Computed values

hcp La(10-10) slab [P6₃/mmc], 6.3 Å thick film
functional: r²SCAN
remark: doubtful: it includes the strain energy of another functional's geometry
surface energy γ: 0.77 J/m²

ε-InAu₃(1 0 0) slab, 7.1 Å thick film
functional: PBEsol
surface energy γ: 0.88 J/m²

W3Mo2 [Fmmm], (010) surface, 4.5 Å film
functional: optB88-vdW
remark: doubtful: it includes the strain energy of another functional's geometry
surface energy γ: 3.12 J/m²

NiPdGeSi(0 0 1) slab [P2₁/m], 12.0 Å thick film
functional: PBEsol
surface energy γ: 1.47 J/m²

alpha-ThSi2-type LaSi₂(1 0 0) slab [I4₁/amd], 8.7 Å thick film
functional: PBE
surface energy γ: 1.02 J/m²

InCu₂La(1 1 0) slab [Fm-3m], 4.8 Å thick film
functional: PBE+D4
remark: doubtful: it includes the strain energy of another functional's geometry
surface energy γ: 1.22 J/m²

B₃P₂Sb(11-20) slab [P3m1], 5.1 Å thick film
functional: PET-OMAD-S (machine-learned potential)
surface energy γ: 1.44 J/m²

Zn3O2S [Imm2], (100) surface, 5.2 Å film
functional: MACE-MPA-0 (machine-learned potential)
surface energy γ: 0.61 J/m²

Ge₂N₂O(0 1 0) slab [Cmc2₁], 11.7 Å thick film
functional: LDA
remark: doubtful: it includes the strain energy of another functional's geometry
surface energy γ: 1.77 J/m²

AlInNSb(11-20) slab [R3m], 7.9 Å thick film
functional: PET-MAD-S 1.6 (machine-learned potential)
surface energy γ: 0.32 J/m²

Cd₂SiO₄(0 1 0) slab [Pbam], 14.6 Å thick film
functional: r²SCAN
surface energy γ: 1.48 J/m²

Sn₂MgBr₆(10-10) slab [P-31m], 18.5 Å thick film
functional: MACE-MPA-0 (machine-learned potential)
surface energy γ: 0.13 J/m²